## Pb2Se3Zn (Cc, No. 9)
DFT-LDA results
remark: doubtful: it includes the strain energy of another functional's geometry
formation energy: -0.4 eV per atom

## Mo4Ta (I4/m, No. 87), +3.6% biaxial strain parallel to (001), zero out-of-plane strain
r²SCAN results
mean distance to the nearest neighbour: 2.803 Å
shortest distance from Mo to its first shell of neighbours: 2.793 Å
longest distance from Mo to its first shell of neighbours: 2.844 Å

## Ba4InZn (P4/mmm, No. 123)
PET-MAD-S 1.6 (machine-learned potential) results
elastic constant C44: 8.68 GPa
Poisson's ratio (Hill average): 0.235
longitudinal speed of sound in a polycrystal: 2.417 km/s
transverse speed of sound in a polycrystal: 1.423 km/s
elastic Debye temperature: 131.8 K

## Ca2LaNiSr (P4/mmm, No. 123), -0.75% equibiaxial strain in (100)
r²SCAN results
density of states within about 0.2 eV of the Fermi level: 0.718 states/eV per atom
energy relative to the unstrained cell: 0.815 meV/atom
mean in-plane stress, positive in tension: -0.484 GPa